Simulation summary

PBEsol ΔSCF on r2SCAN+rVV10 geometries gives an Al atom (in CH3Al; bonded to C, and to 3 O of the surface) of the adsorbed product of the step AlMe2* → AlMe* + Me* (earlier: AlMe3 monomer dissociates at its bond to Me) on bare (101) surface of anatase TiO2 (0.86 nm⁻² coverage) (remark: not checked against measurements; the product may have lower forms) a binding-energy shift ΔE_B of the Al 2p3/2 level relative to Al with 3 C neighbors in gaseous Me3Al of -0.28 eV. HSE06 ΔSCF on r2SCAN geometries predicts that a defect pair of substitutional As on the Ge site and an O monovacancy in rutile germania [P4_2/mnm] (charge -1, atom: As with 5 O at 1.94 to 2.01 Å, part of the defect) (remark: such values missed their lab check) has an As 3d core-level shift with respect to As_Ge in the +1 charge state of -2.51 eV. r2SCAN gives an O atom (bonded to 4 In; 3.77 Å from the defect) at interstitial H (charge +1; as a hydroxyl; nearest metals In at 2.4 Å, In at 2.4 Å, In at 2.5 Å, In at 2.7 Å and In at 3.5 Å) in non-crystalline In2O3 (remark: not checked against measurements; a learned potential made the glass; the structure isn't a minimum in HSE06; without the cell's charged background, about 0.2 eV higher per unit of positive charge; with the core hole its sign may differ) an initial-state O 1s core-level binding energy shift relative to the O average in the defect-free film of 0.21 eV and an initial-state O 1s core-level binding energy shift relative to the same atom in the defect-free structure of 0.03 eV. RPBE//rev-vdW-DF2 gives the reaction SiCl4* → SiCl3* + Cl* on Ru/Si-terminated CsCl-type RuSi(110) with 6.2 CO per nm² preadsorbed (0.97 nm² surface supercell) (remark: DFT didn't follow the whole path; the clean surface's value is doubtful) a ΔΔE_TS (covered − clean, each vs. gas phase) of 1.03 eV. transition-state theory on r2SCAN+rVV10 with PBEsol's prefactor predicts that a stepped Rh(100) surface with a single Sb adatom at a close-packed step (remark: this method missed its lab check on barriers; the program warned about an electronic state; the slab's magnetism may be an artefact) has a step-down hop rate per path at 25 °C of 1.7e-12 s⁻¹, a step-down hop rate per path at 100 °C of 1.2e-07 s⁻¹, a step-down hop rate per path at 250 °C of 0.043 s⁻¹ and a step-down hop rate per path at 400 °C of 51 s⁻¹. rev-vdW-DF2 predicts that the reaction Si3H8* + Br* → SiH3SiH2SiH2* + HBr* on Sc/Si-terminated ScSi(010) (axes c < a < b) (remark: not checked against measurements; an adsorbate has partly split) has a reaction energy with each species adsorbed separately of 2.28 eV. RPBE gives copper diffusion along the (001) Σ5 twist boundary in fcc Al (remark: the same calculation in r2SCAN missed its lab check) a segregation energy from the Al lattice interior, most stable bulk site as reference (negative = stable segregation) of -0.22 eV. r2SCAN on r2SCAN+rVV10 geometries predicts that the reaction Si-H + H2 → Si-H + H2 of one molecule with one Si-H bond in silicon-rich amorphous SiN:H containing 13 at.% hydrogen (modeled as Si52N56H16) (lowest located in a site search for this bond type) (remark: the same calculation in r2SCAN+rVV10 missed its lab check on reaction energies; the glass is a bond-switching model; an exchange, so it measures only a rearrangement of the glass) has a ΔE_r (free gas + empty glass → reacted glass + free gaseous byproduct, < 0 if favorable) of 0.00 eV. rev-vdW-DF2 gives the reaction MoBr4* + Si* → MoBr3* + SiBr* on Si-terminated Mo3Si(110) precovered with 8.9 Si per nm² (1.35 nm² cell) (remark: this method missed its lab check on clean surfaces' barriers; only an estimate, as no saddle converged) a ΔΔE_TS (covered − clean, each vs. gas phase) of 1.63 eV. harmonic transition-state theory on rev-vdW-DF2 gives the reaction CH3CH2I* → CH3CHI* + H* on Ir(111) precovered with 2.9 CH2CHCH2 per nm² (1.03 nm² cell) (remark: this method missed its lab check on clean surfaces' barriers; the layer rearranges into a higher form than its reference, and a lower one may exist) a log10 of the forward rate coefficient in s⁻¹ at 200 °C of 2.5, a log10 of the forward rate coefficient in s⁻¹ at 300 °C of 4.2, a log10 of the forward rate coefficient in s⁻¹ at 400 °C of 5.4 and a base-10 logarithm of the per-site reverse rate constant in s⁻¹ at 300 °C and unit coverages of 3.5. r2SCAN gives an O atom (bonded to 2 In and 2 Zn; 3.02 Å from the defect) at two interstitial H from a split H2 (charge 0; as one H on metal and a hydroxyl; the metals nearest to either H are Zn at 1.6 Å, Zn at 2.4 Å, In at 2.5 Å, Zn at 2.6 Å and In at 2.7 Å) in In-Zn-O in the amorphous phase (In:Zn at. ratio 2:1) (remark: such values missed their lab check; a learned potential made the glass) a ¹⁷O NMR quadrupolar coupling parameter C_Q of -2.06 MHz and an EFG asymmetry parameter η of 0.86. r2SCAN predicts that an O atom (bonded to 1 Ga and 3 Zn; 3.01 Å from the defect) at interstitial H (charge -1; as H on metal; nearest metals In at 1.7 Å, Zn at 2.7 Å, Zn at 2.9 Å, Ga at 3.3 Å and Ga at 3.8 Å) in amorphous multicomponent oxide with In, Ga and Zn cations in a mole ratio of 2:3:1 (remark: not checked against measurements; a learned potential made the glass; usually not the lowest form at this charge; includes a lasting rearrangement of the glass; without the cell's charged background, about 0.2 eV higher per unit of positive charge; with the core hole its sign may differ) has an initial-state O 1s core-level binding energy shift relative to the O average in the defect-free film of 0.52 eV and an initial-state O 1s core-level binding energy shift relative to the same atom in the defect-free structure of -0.08 eV.